DFT results

BaNi2Si2 in I4/mmm; r²SCAN, for the best-conducting or the mean polarisation (remark: above a zero of ε1 at 1.24 eV that is too damped to count); energy of the lowest-lying plasmon mode for the most conducting or the mean polarization: 12.16 eV